First-principles data

According to DFT (r2SCAN), orthorhombic gallium aluminum arsenide Ga₅AlAs₆ (C222) has a m_h* (harmonic average over directions) of 0.145 m_0.
According to PBE+D3(BJ), a 2D sheet of monoclinic ZrHfN₂Cl₂ (C2/m) (thickness 1 layer) has a m_h* (harmonic average over directions) of 5.715 m_0.
At the DFT (LDA) level, a 2D sheet of orthorhombic tungsten molybdenum selenide WMoSe₄ (Pmmn) (2 ML) shows a m_h* (harmonic average over directions) of 1.377 m_0.
According to DFT (PBEsol), cubic Al₄AsP₃ (P4̄3m) has a m_h* (harmonic average over directions) of 0.309 m_0, a Hill-averaged shear modulus G_H of 44.33 GPa, a polycrystalline Young's modulus (Hill) of 112.9 GPa, a highest phonon frequency at q = 0 for the cell used in the calculation of 423.9 cm-1, a mixing energy relative to AlAs and AlP in the F4̄3m structure of 5.386 meV/atom and a ν_VRH of 0.274.
At the DFT (PBE) level, orthorhombic HfSiSn₂O₈ (Immm) shows a m_h* (harmonic average over directions) of 1.696 m_0 and a mixing energy relative to HfSnO₄ and SiSnO₄ in the Cmmm structure of 35.36 meV/atom.
According to r²SCAN+D3(BJ), orthorhombic Ti₄N₄Cl₃Br (Fmm2) (remark: doubtful) has a m_h* (harmonic average over directions) of 0.353 m_0.
According to rev-vdW-DF2, rhombohedral Cr₂Cl₃Br₃ (R3) has a m_h* (harmonic average over directions) of 2.793 m_0 and a largest on-site spin moment of 2.877 μB.
According to optB88-vdW, monoclinic tungsten molybdenum telluride WMoTe₄ (Cm) has a m_h* (harmonic average over directions) of 1.196 m_0.
At the DFT (r2SCAN) level, LiAlO2 (P41212) shows a m_h* (harmonic average over directions) of 2.529 m_0.
At the DFT (PBE) level, GeSiS2O2 (C2) shows a m_h* (harmonic average over directions) of 1.292 m_0.
At the PBE+D3(BJ) level, monoclinic ZrHfP₂Cl₂ (Pm) (remark: doubtful) shows a m_h* (harmonic average over directions) of 1.430 m_0.
According to vdW-DF-C09, Cs3Sn2PbBr9 (P-3m1) has a m_h* (harmonic average over directions) of 0.052 m_0 and a mixing energy relative to CsPbBr₃ and CsSnBr₃ in the Pm3̄m structure of 0.713 meV/atom.